* monoclinic Na3Sc2MoO6 (C2/m, no. 12): r²SCAN+U distance to the next valence band of its spin 0.02 eV